Calculated properties

Formula & Space group & Case & Theory & Remark & E$_f$ [eV/atom] \\
\hline
tetragonal GaTa$_4$B & P4/mcc, tetragonal & - & HSE06 & doubtful: it includes the strain energy of another functional's geometry & -0.54 \\
HfMoAs & P-62m & - & HSE06 & doubtful: it includes the strain energy of another functional's geometry & -0.80 \\
hexagonal Ru$_3$Hf$_3$Ge$_2$Si & P$\bar{6}$2m, hexagonal & - & r2SCAN & - & -0.90 \\
orthorhombic ordered Sn$_{0.5}$Ge$_{0.25}$Si$_{0.25}$ & I2$_1$2$_1$2$_1$, orthorhombic & - & PET-MAD-S 1.6 (machine-learned potential) & - & 0.09 \\
monoclinic BiSbSeTe$_2$ & Cm, monoclinic & - & MACE-MPA-0+D3(BJ) (machine-learned potential) & - & -0.27 \\
trigonal Co$_5$Ba$_5$O$_{14}$ & P$\bar{3}$m1, trigonal & - & mBEEF & doubtful: it includes the strain energy of another functional's geometry & -2.11 \\
cubic RhRuNbSc & F$\bar{4}$3m, cubic & - & HSE06 & doubtful: it includes the strain energy of another functional's geometry & -0.70 \\
Sr2MgRhO6 & I4/m & - & HSE06 & not the ground state; doubtful: it includes the strain energy of another functional's geometry & -1.93 \\
monoclinic AlCdCuS$_3$ & Cm, monoclinic & - & r2SCAN+D3(BJ)-ATM & doubtful: it includes the strain energy of another functional's geometry & -0.94 \\
monoclinic AlAgSr$_2$ & P2$_1$/m, monoclinic & - & LDA & doubtful: it includes the strain energy of another functional's geometry & -0.20 \\
tetragonal Sr$_2$Ba$_2$Se$_3$Te & I4/mmm, tetragonal & - & PBEsol & - & -1.92 \\
monoclinic Ga$_2$InTe$_2$Se & Cm, monoclinic & - & r2SCAN-L & doubtful: it includes the strain energy of another functional's geometry & -0.47 \\
tetragonal Ni$_2$CoTa & I$\bar{4}$m2, tetragonal & - & LDA & doubtful: it includes the strain energy of another functional's geometry & -0.32 \\
orthorhombic Zn$_2$MgTe$_3$ & Cmc2$_1$, orthorhombic & - & BLYP & doubtful: it includes the strain energy of another functional's geometry & -0.62 \\
orthorhombic ScCa$_2$O$_3$ & Immm, orthorhombic & - & PBEsol & - & -3.00 \\
orthorhombic WTiSi & Pnma, orthorhombic & - & HSE06 & doubtful: it includes the strain energy of another functional's geometry & -0.61 \\
orthorhombic AgBaSi & Immm, orthorhombic & - & BLYP & doubtful: it includes the strain energy of another functional's geometry & -0.42 \\
monoclinic AgPd$_6$Fe$_2$ & C2/m, monoclinic & - & PET-OMat-S (machine-learned potential) & - & -0.08 \\
monoclinic GaInCo$_4$Y$_4$ & C2, monoclinic & - & MACE-MPA-0 (machine-learned potential) & - & -0.35 \\
BaZrPd2Sb2 & P-3m1 & - & PET-OMat-S (machine-learned potential) & - & -0.88 \\
TiSn3S3Se5 & Pm & - & r2SCAN+rVV10 & doubtful: it includes the strain energy of another functional's geometry & -0.68 \\
monoclinic Ga$_3$In$_3$S$_2$Te$_4$ & Cm, monoclinic & 2D slab, 1 layer & PET-MAD-S 1.6+D3(BJ) (machine-learned potential) & - & -0.44 \\
monoclinic In$_4$Rb$_4$PoTe$_3$ & Cm, monoclinic & - & r2SCAN & - & -0.81 \\
SrCaSb2O2Se3 & Cm & - & SevenNet-l3i5 (machine-learned potential) & - & -1.50 \\